Computed values

Ca2VO4 (Pbam), spins alternating (010) planes
functional: r²SCAN+rVV10
remark: doubtful: it includes the strain energy of another functional's geometry
energy relative to the ferromagnetically initialized configuration: -0.05 meV per V atom

NbV₂Se₄Te₂ (#156), ferromagnetic (11-20) planes stacked antiferromagnetically
functional: MS-B86bl
remark: doubtful: it includes the strain energy of another functional's geometry
energy relative to the ferromagnetically initialized configuration: 118.6 meV per V atom

CsVSe₂ (#15), NSP calculation
functional: LDA
remark: doubtful: it includes the strain energy of another functional's geometry
energy relative to the ferromagnetically initialized configuration: 12.26 meV per V atom

Ta₅VPt₂ (#115), NSP calculation
functional: LDA
remark: doubtful: it includes the strain energy of another functional's geometry
energy relative to the ferromagnetically initialized configuration: -1.82 meV per V atom

VPt₂S₆ (#148), ferromagnetic (10-10) planes stacked antiferromagnetically
functional: rVV10
remark: doubtful: the cells may differ in a second way, such as a distortion that only some of them made, so their differences needn't come from the stated change
energy relative to the ferromagnetically initialized configuration: 16.89 meV per V atom

HgVS₂ (#26), ferromagnetic (100) planes stacked antiferromagnetically
functional: HSE06+D3(BJ)
remark: doubtful: it includes the strain energy of another functional's geometry
energy relative to the ferromagnetically initialized configuration: -5.27 meV per V atom